Computed values

aqueous ScF2(H2O)-NHSc(OH)2(H2O), before any attack on the bond shown by the dash by ωB97M-V/SMD//B3LYP-D4 → Wiberg bond index (WBI) for the Sc-N bond to the departing group 0.49, intrinsic atomic orbital (IAO) charge on the Sc center 1.55 e, IAO atomic charge on the departing N atom -1.04 e, HOMO eigenvalue -10.775 eV, E(LUMO) (may correspond to a diffuse state) 0.477 eV